formula  case  method  net spin moment inside the atomic spheres of the GeHSiF3 at 316.3 fs [Bohr magnetons]
hydrogen-terminated Si0.5Ge0.5 (100)-(2×1) with singly capped dimer atoms, modified by adding 3.3 × 10¹⁴ cm⁻² of HF  recoil ejection of GeHSiF3 from the surface, 6.279 eV of recoil energy imparted along the outward normal to the entire GeHSiF3 moiety, attached via 2 Ge–Ge bonds with its Ge lying 3.13 Å beneath the topmost atom, 1.22 nm² simulation cell, 0 K, single run  r2SCAN molecular dynamics  0.00